Within r2SCAN, KH$_{3}$P$_{2}$O$_{6}$ (P2$_{1}$/c) is found to have an elastic tensor component C$_{11}$ of 34.8 GPa, an elastic tensor component C$_{12}$ of 19.2 GPa, an elastic tensor component C$_{13}$ of 17.8 GPa, an elastic tensor component C$_{22}$ of 54.8 GPa, an elastic tensor component C$_{23}$ of 9.1 GPa and an elastic tensor component C$_{33}$ of 52.1 GPa. Within r2SCAN, Au$_{2}$ZnSn$_{2}$ (P2$_{1}$/m) is found to have an elastic tensor component C$_{44}$ of 33.9 GPa, an elastic tensor component C$_{55}$ of 22.8 GPa, an elastic tensor component C$_{66}$ of 13.9 GPa, an elastic tensor component C$_{15}$ of -4.6 GPa, an elastic tensor component C$_{25}$ of 9.1 GPa and an elastic tensor component C$_{35}$ of 3.4 GPa. Na$_{4}$Cu(P$_{3}$O$_{9}$)$_{2}$·4H$_{2}$O (P$\bar{1}$) was studied in r2SCAN, where its elastic tensor component C$_{44}$ equals 18.7 GPa, its elastic tensor component C$_{55}$ equals 17.7 GPa, its elastic tensor component C$_{66}$ equals 20.2 GPa, its elastic tensor component C$_{14}$ equals -6.0 GPa, its elastic tensor component C$_{15}$ equals 6.0 GPa and its elastic tensor component C$_{16}$ equals -6.6 GPa. BaMgAu$_{4}$In$_{2}$ (R$\bar{3}$m) was studied in r2SCAN, where its elastic tensor component C$_{11}$ equals 106 GPa, its elastic tensor component C$_{12}$ equals 59.1 GPa, its elastic tensor component C$_{13}$ equals 43.5 GPa, its elastic tensor component C$_{33}$ equals 71.8 GPa, its elastic tensor component C$_{44}$ equals 19.4 GPa and its elastic tensor component C$_{14}$ equals -10.2 GPa. Within r2SCAN, Ca$_{3}$NiAg (P2$_{1}$/m) is found to have an elastic tensor component C$_{11}$ of 52.1 GPa, an elastic tensor component C$_{12}$ of 28.4 GPa, an elastic tensor component C$_{13}$ of 24.0 GPa, an elastic tensor component C$_{22}$ of 54.7 GPa, an elastic tensor component C$_{23}$ of 29.7 GPa and an elastic tensor component C$_{33}$ of 42.2 GPa. Within r2SCAN, FeNi$_{4}$Ga (C2/m) is found to have an elastic tensor component C$_{44}$ of 113 GPa, an elastic tensor component C$_{55}$ of 76.1 GPa, an elastic tensor component C$_{66}$ of 68.1 GPa, an elastic tensor component C$_{15}$ of -29.3 GPa, an elastic tensor component C$_{25}$ of -24.7 GPa and an elastic tensor component C$_{35}$ of 46.2 GPa. CaScAu4 (P4/mmm) was studied in r2SCAN, where its elastic tensor component C$_{11}$ equals 122 GPa, its elastic tensor component C$_{12}$ equals 87.4 GPa, its elastic tensor component C$_{13}$ equals 75.6 GPa, its elastic tensor component C$_{33}$ equals 162 GPa, its elastic tensor component C$_{44}$ equals 38.4 GPa and its elastic tensor component C$_{66}$ equals 64.2 GPa. iron(III) hydrogen diphosphate (P2$_{1}$/c) was studied in r2SCAN+U, where its elastic tensor component C$_{46}$ equals 6.4 GPa. Ba2IrGa3 (P63/mmc) was studied in r2SCAN, where its elastic tensor component C$_{11}$ equals 57.5 GPa, its elastic tensor component C$_{12}$ equals 25.9 GPa, its elastic tensor component C$_{13}$ equals 40.4 GPa, its elastic tensor component C$_{33}$ equals 152 GPa and its elastic tensor component C$_{44}$ equals 38.9 GPa. ZnBeS$_{2}$ (R3m) was studied in r2SCAN, where its elastic tensor component C$_{11}$ equals 151 GPa, its elastic tensor component C$_{12}$ equals 53.3 GPa, its elastic tensor component C$_{13}$ equals 46.0 GPa, its elastic tensor component C$_{33}$ equals 183 GPa, its elastic tensor component C$_{44}$ equals 42.1 GPa and its elastic tensor component C$_{14}$ equals -13.7 GPa. Sm2Ta2O7Cl2 (C2/m) was studied in r2SCAN, where its elastic tensor component C$_{46}$ equals 2.7 GPa. Within r2SCAN, HfZrTiIr (Imm2) is found to have an elastic tensor component C$_{44}$ of 73.3 GPa, an elastic tensor component C$_{55}$ of 67.0 GPa and an elastic tensor component C$_{66}$ of 73.3 GPa. Within r2SCAN, V$_{6}$CN$_{3}$ (R3) is found to have an elastic tensor component C$_{11}$ of 497 GPa, an elastic tensor component C$_{12}$ of 161 GPa, an elastic tensor component C$_{13}$ of 218 GPa, an elastic tensor component C$_{33}$ of 457 GPa, an elastic tensor component C$_{44}$ of 138 GPa and an elastic tensor component C$_{14}$ of -13.2 GPa. Within r2SCAN, ScIr$_{6}$Si$_{4}$ (P$\bar{6}$m2) is found to have an elastic tensor component C$_{11}$ of 420 GPa, an elastic tensor component C$_{12}$ of 184 GPa, an elastic tensor component C$_{13}$ of 197 GPa, an elastic tensor component C$_{33}$ of 389 GPa and an elastic tensor component C$_{44}$ of 104 GPa. SrBiO2Br (Cmcm) was studied in r2SCAN, where its elastic tensor component C$_{11}$ equals 107 GPa, its elastic tensor component C$_{12}$ equals 21.0 GPa, its elastic tensor component C$_{13}$ equals 26.3 GPa, its elastic tensor component C$_{22}$ equals 46.4 GPa, its elastic tensor component C$_{23}$ equals 22.5 GPa and its elastic tensor component C$_{33}$ equals 135 GPa. Ag$_{3}$(AsO$_{4}$)$_{2}$ (P2$_{1}$/c) was studied in r2SCAN, where its elastic tensor component C$_{11}$ equals 116 GPa, its elastic tensor component C$_{12}$ equals 56.8 GPa, its elastic tensor component C$_{13}$ equals 58.2 GPa, its elastic tensor component C$_{22}$ equals 99.6 GPa, its elastic tensor component C$_{23}$ equals 59.4 GPa and its elastic tensor component C$_{33}$ equals 105 GPa.